optB88-vdW//rev-vdW-DF2 gives MoO<sub>2</sub>(CH<sub>3</sub>)Br on the (111) surface of molybdenum (remark: the same calculation in rev-vdW-DF2 missed its lab check) an energy of formation from Mo(s), HBr(g), CH<sub>4</sub>(g), H<sub>2</sub>O(g) and H<sub>2</sub>(g) of -5.13 eV.